B2Si3GeP2 (space group C2) by r2SCAN meta-GGA -> volume 16 A^3/atom
ZrHfAsP (space group P-6m2, no. 187) by MACE-MPA-0 (machine-learned potential) -> VRH shear modulus G 86.68 GPa, Young's modulus (Voigt–Reuss–Hill average) 214.0 GPa, elastic constant C$_{11}$ 217.1 GPa, elastic constant C$_{12}$ 66.97 GPa, elastic constant C$_{13}$ 101.2 GPa, elastic constant C$_{33}$ 245.4 GPa